trimethylsilyl chloride adsorbed on the bare (110) surface of IrO2, adsorbed as the whole molecule, 0.83 per square nanometre / vdW-DF2 (remark: the thin slab distorts; at best metastable, as a reacted form is lower in r2SCAN+rVV10) / d_min(Cl_ads-Ir_surf) 2.54 Å
Hf0.5Zr0.5O2 (polar orthorhombic, No. 29) doped with Ca and Ta on 3.12% and 6.25% of the cation sites respectively, zero pressure, one Zr15Hf14Ta2CaO64 SQS / DFT-HSE06 (remark: not checked against measurements) / calculated E_gap (counting any defect levels) 5.34 eV